DFT results

formula; symmetry; theory; formation energy [eV/atom]
CaRuSi; P4/nmm; r²SCAN+rVV10; -0.70